Eu4 H9 (#139)
functional: HSE06
V/N: 13.6 Å³/atom

Br1 Mg2 O4 V1 (#57)
functional: r²SCAN
V/N: 15.5 Å³/atom

ordered W$_{0.5}$Mo$_{0.5}$O$_{3}$ (#38)
functional: r²SCAN
V/N: 14.1 Å³/atom

Sr4Pd5Zn3 (P-6m2)
functional: r²SCAN
V/N: 23.9 Å³/atom